According to DFT-r2SCAN, S in place of Si at the interface of Al(001) on Si(001) (1.69×10¹⁴ per cm²) (remark: the contact is strongly strained; a lone dopant may differ; an idealized interface; this method failed its lab check) has an energy difference ΔE for Si-site substitution in bulk-like Si, measured from the main interface site of 2.51 eV, an E(Si site, 6th atomic layer of Si) − E(main interface site) of 2.33 eV, a site energy when replacing a host atom in the third silicon atomic layer, with the main interface site taken as zero of 1.78 eV, a total energy with the impurity replacing Si in the first atomic layer of Si minus that with it at the main interface site of 0.00 eV, a relative energy (Al site in the 2nd Al atomic layer vs. main interface site) of 0.25 eV and an energy difference ΔE for Al-site substitution in bulk-like Al, measured from the main interface site of 1.68 eV.
At the r2SCAN+rVV10 level, tetragonal AlInAs2(100) [zincblende (110)] grown on orthorhombic CaB2O4(001) shows a work per unit area to separate the interface into two free surfaces of 0.66 J/m², a smallest cross-interface atomic separation of 1.81 angstrom and a dipole potential step across the interface of 1.32 eV.
According to a dielectric-dependent hybrid with spin–orbit coupling, Sr0.5Pb0.5Zr0.75Ti0.25O3/KNbO3 on KTa0.75Nb0.25O3(001) has a VBM of the first layer relative to the second layer of 0.909 eV, a calculated bandgap of the first layer of 3.562 eV and a calculated bandgap of the second layer of 2.901 eV.
According to r2SCAN+rVV10, body-centered cubic Na(110) grown on orthorhombic Ni2Si(001) has a work per unit area to separate the interface into two free surfaces of 1.63 J/m², a smallest cross-interface atomic separation of 2.72 angstrom and a Φ(film) − Φ(substrate) of -1.79 eV.